Simulation summary

Ge1 Sn4 Te5 (I4/mmm, no. 139), +1.5% uniaxial strain parallel to [001]; MS0; energy difference ΔE with respect to the unstrained lattice 2.771 meV per atom; uniaxial stress (+ tensile, − compressive) 2.011 GPa
ErIrSi3 (I4mm), +1.6% uniaxial strain along [001], other dimensions held; SevenNet-l3i5 (machine-learned potential); energy difference ΔE with respect to the unstrained lattice 2.450 meV per atom; uniaxial stress (+ tensile, − compressive) 2.813 GPa
Ag1 Cu1 Ge1 Hg1 Te4 (I4̄, no. 82), -0.8% uniaxial strain parallel to [110]; optPBE-vdW; energy difference ΔE with respect to the unstrained lattice 0.234 meV per atom; uniaxial stress (+ tensile, − compressive) -0.290 GPa
Al1 B4 N5 (I4̄m2, no. 119), -0.5% biaxial strain parallel to (100); GFN1-xTB (tight binding); energy difference ΔE with respect to the unstrained lattice 0.801 meV per atom; mean in-plane stress σ_∥ (positive = tensile) -3.752 GPa